First-principles data

Formula & Space group & Theory & Remark & Excess enthalpy over a mechanical mixture of Cmmm Ti$_{2}$VSi$_{2}$Ge and Cmmm Hf$_{2}$VSi$_{2}$Ge [meV/atom] \\
\hline
Ge$_{2}$HfSi$_{4}$Ti$_{3}$V$_{2}$ & #25 & PET-OMat-S (machine-learned potential) & doubtful: the cell and its end members may not have kept one structure & 8.663 \\